* CuAsCl₄ [#12]: PBE+D3(BJ) conduction-band effective mass 0.71 m_e